strontium mononitride (SrN) [C2/m, monoclinic], C_N (6-fold site), sublattice concentration 1/16
functional: r2SCAN
density of electronic states g(E) within roughly 0.4 eV on either side of the Fermi level: 0.592 states/eV per atom

(100)-oriented Ta3Ge2 surface [P4/mbm, tetragonal], 6.8-Å-thick slab
functional: HSE03
computed energy band gap: 0.00 eV

(101)-oriented ZrAu surface [P4/nmm, tetragonal], 12.2-Å-thick slab
functional: r2SCAN+SOC
computed energy band gap: 0.00 eV

V2Te [P4/nmm, tetragonal], S_Te, sublattice concentration 1/8
functional: HSE06+D3(BJ)
substitution energy E_sub: -1.50 eV

cobaltite (cobalt arsenic sulfide), Te_As, sublattice concentration 1/8
functional: r2SCAN+rVV10
computed largest gap near EF: 0.769 eV
computed energy of the lowest unoccupied state relative to the highest occupied state: 0.000 eV
observed: undoped CoAsS (cobaltite, Pca21): band gap 0.75 eV (298 K)

Ag2Si4BiAs5 [P1, triclinic]
functional: PET-OMAD-S (machine-learned potential)
G_Hill: 24.64 GPa
VRH Young's modulus: 65.10 GPa
highest Γ-point phonon frequency of the simulation cell: 398.9 cm^-1
mixing enthalpy with respect to Cc AgSi2As3 and Cc AgSi2Bi3: 17.51 meV/atom
Poisson's ratio νH in the Hill approximation: 0.321
longitudinal sound velocity vl (polycrystalline): 4.156 km s⁻¹

HfPtS2Se2 [P3m1, trigonal], neutral Li_i, 24-atom simulation cell
functional: HSE06+D3(BJ)
computed largest gap near EF: 1.226 eV
computed energy of the lowest unoccupied state relative to the highest occupied state: 0.000 eV

La5SnGe2 [Fmmm, orthorhombic], neutral V_Sn, 32-atom simulation cell
functional: SOGGA
density of electronic states g(E) within roughly 0.4 eV on either side of the Fermi level: 1.206 states/eV per atom